Computed values

Nb4CN3 in Pm-3m, cubic was studied in SevenNet-l3i5 (machine-learned potential), where its polycrystalline P-wave velocity equals 7.157 km s⁻¹, its polycrystalline transverse sound velocity equals 3.322 km s⁻¹ and its Debye temperature from elastic constants equals 499.1 K. AuGa2 in Fm-3m was studied in LDA, where its electronic density of states near the Fermi level (within about 0.2 eV) equals 0.297 states/eV per atom, its mean carrier speed at the Fermi energy equals 11.64 10⁵ m/s, its polycrystalline shear modulus in the Voigt-Reuss-Hill approximation equals 18.13 GPa, its VRH Young's modulus equals 51.31 GPa, its single-crystal elastic constant C11 equals 116.2 GPa and its single-crystal elastic constant C12 equals 92.20 GPa.